First-principles data

Mg₃Zn₃S₄Se₂ (P3m1) / PET-MAD-S 1.6 (machine-learned potential) / elastic stiffness constant C44: 18.56 GPa / Hill-averaged Poisson ratio: 0.328 / polycrystalline longitudinal elastic wave velocity vl: 5.167 km s⁻¹ / transverse sound velocity vt of the polycrystalline aggregate: 2.616 km s⁻¹ / Debye temperature from elastic wave velocities: 310.4 K
EuCo₄As₃ (P4/mmm) / MACE-MPA-0 (machine-learned potential) / elastic stiffness constant C44: 42.32 GPa / Hill-averaged Poisson ratio: 0.310 / polycrystalline longitudinal elastic wave velocity vl: 4.414 km s⁻¹ / transverse sound velocity vt of the polycrystalline aggregate: 2.314 km s⁻¹ / Debye temperature from elastic wave velocities: 305.6 K
Be₃HgTe₄ (P4̄3m) / r2SCAN meta-GGA / elastic stiffness constant C44: 35.57 GPa / Hill-averaged Poisson ratio: 0.272 / polycrystalline longitudinal elastic wave velocity vl: 3.941 km s⁻¹ / transverse sound velocity vt of the polycrystalline aggregate: 2.207 km s⁻¹ / Debye temperature from elastic wave velocities: 248.1 K
Sc3RuGa3Ge2 (P-62m) / MACE-MPA-0 (machine-learned potential) / elastic stiffness constant C44: 69.28 GPa / Hill-averaged Poisson ratio: 0.279 / polycrystalline longitudinal elastic wave velocity vl: 5.136 km s⁻¹ / transverse sound velocity vt of the polycrystalline aggregate: 2.844 km s⁻¹ / Debye temperature from elastic wave velocities: 363.1 K